First-principles data

r²SCAN gives Hg8MgCdSe8Te2 (C2) an energy of mixing from Hg4CdSe4Te and Hg4MgSe4Te in the Imm2 structure of 0.285 meV/atom.